DFT results

Ag1 Bi1 F8 Pb1 (space group No. 82), start: HSE06 | G₀W₀@HSE06 (with r2SCAN's spin-orbit coupling added) | min. Eg^dir (G0W0+SOC, HSE06 start) 3.57 eV | minimum direct gap minus fundamental gap (G0W0 on HSE06, with spin-orbit coupling) 0.05 eV